Simulation summary

Task: estimate the rev-vdW-DF2//r2SCAN+rVV10 result for the reaction Hf(NEtMe)4 → C12H31HfN4* + H* (by C-H scission; Hf(NEtMe)4 = tetrakis(ethylmethylamido)hafnium) at a full inhibitor layer of acetylacetone (enol) (bound by Hacac → C5H7O2* + ½ H2; 2.7 per nm²) on bare tungsten(110) (1.48 nm² surface unit cell) (remark: not checked against measurements).
Answer: saddle-point energy relative to the isolated reactants 1.41 eV, activation barrier relative to the adsorbed state 2.15 eV and E_TS(inhibited) − E_TS(uninhibited), each at its best site 4.23 eV

Q: What does PBE0-D3(BJ) on r2SCAN+rVV10 geometries give for the reaction Si-OH + H2O → Si-OH + H2O of one molecule with one Si-OH bond in OH-containing amorphous SiO2 (OH/Si molar ratio 1/6, cell composition Si36O75H6) (at one Si–O–H site with a 116° angle, chosen for a low-energy product, scissile bond 1.62 Å, 4 O on the attacked Si, 1 H and 1 Si on the leaving O) (remark: barely checked against measurements; the glass is a bond-switching model; probably about 0.2 eV too low, to judge by coupled cluster on molecules; leaves out any barrier to the bond's final parting)?
A: The energy of the activated complex relative to the free gas and the bare glass is 0.97 eV and the E_TS − E(lowest state of the molecule beside the bond) is 0.94 eV.

Task: estimate the rev-vdW-DF2 on r2SCAN+rVV10 geometries result for the reaction Si-H + H2 → Si-H + H2 of one molecule with one Si-H bond in hydrogenated amorphous silicon nitride (SiN:H) with 20% H (modelled as Si44N62H26) (at one 1.49 Å bond picked for a low transition state, with the attacked Si bonded to 1 H and 3 N, and the leaving H to 1 Si) (remark: barely checked against measurements; the glass is a bond-switching model; other bonds change too; probably about 0.2 eV too low, to judge by coupled cluster on molecules).
Answer: energy of the activated complex relative to the free gas and the bare glass 2.11 eV and E_TS − E(lowest state of the molecule beside the bond) 2.12 eV

Task: estimate the r2SCAN+rVV10 result for the reaction Ru(tmm)(CO)3 → C7H5O3Ru* + H* (by C-H scission; Ru(tmm)(CO)3 = tricarbonyl(trimethylenemethane)ruthenium) at a full inhibitor layer of benzenethiol (bound by PhSH → C6H5* + S* + ½ H2; 1.9 per nm²) on bare ruthenium(0001) (1.57 nm² surface unit cell) (remark: not checked against measurements; the inhibitors move aside, over an unknown barrier).
Answer: saddle-point energy relative to the isolated reactants 1.04 eV, activation barrier relative to the adsorbed state 1.68 eV, E_TS(inhibited) − E_TS(uninhibited), each at its best site 4.67 eV and reaction energy from the separated reactants to the adsorbed products 0.67 eV